{"compound": "α-Al₂O₃(0001) (hydroxylated, bridging OH: 15.3 nm⁻²)", "system": "band of the rock of CH3 bonded to Si (mixed with the antisymmetric Si-C stretch of CH3 bonded to Si; the 3rd highest in wavenumber of 3 such; one mode per cell) at the reacting site before the step O-SiMe3* + ZnEt2 → O-ZnEt* + SiMe3Et (earlier: SiMe3(NMe2) binds at O-H and loses NMe2 as HNMe2), lateral cell size 1.4 nm²", "method": "r2SCAN+rVV10", "remark": "such values missed their lab check in r2SCAN+rVV10", "harmonic frequency [cm^-1]": 661}
{"compound": "MoF* dissociation to Mo* + F* on Si-precovered (14.8 nm⁻²) Si-terminated Mo₃Si(110)", "system": "simulation cell of 1.35 nm² in the surface plane", "method": "RPBE//rev-vdW-DF2", "remark": "the layer has a lower arrangement that the search missed; the barrier may be too high, as the path starts above the reactants' lowest state; the saddle has no imaginary mode on a rigid slab; the surface itself rearranges; a lower path, on which other bonds change too, may exist", "difference in gas-referenced transition-state energy between the covered and clean surfaces (covered − clean) [eV]": -0.47}